Computed values

Formula; Case; Functional; Remark; Result
pristine Mo(110) surface; "reaction NMe2* + H* → HNMe2 (ligand's removal by adsorbed hydrogen; following HNMe2 → NMe2* + H*), surface cell area 1.12 nm²"; r²SCAN+rVV10; not checked against measurements; "activation barrier 1.71 eV; Eb,rev referenced to the adsorbed products 0.85 eV; ΔE‡_overall, largest rise from any state to a subsequent one, desorption step included 2.31 eV"
AlN(101̄0) fully covered by NH₂ on the top Al sites and H on the top N sites, one per site; "reaction N-H* + N-AlMeCl* → (N)2AlCl* + CH4 (later ligand exchange; following N-H* + AlMe2Cl → N-AlMeCl* + CH4; the grafted Al is bonded to one N and one NH2 of the surface), surface cell area 0.93 nm²"; ωB97M-V//r²SCAN+rVV10; "r2SCAN+rVV10 missed its lab check on barriers; may be largely strain"; "activation barrier 1.85 eV; Eb,rev referenced to the adsorbed products 1.33 eV"